Q: What does r²SCAN + Boltzmann transport with a constant relaxation time give for CsCl-type LaTl [Pm-3m] (structure optimized with r2SCAN) (remark: this method missed its lab check on Hall coefficients for a constant mean free path; the mean Hall coefficient's sign depends on the scattering that is assumed)?
A: The initial slope dρ_H/dB of the ordinary Hall resistivity at 295 K (negative if electron-like) is -10.7 ×10⁻¹⁰ m³/C.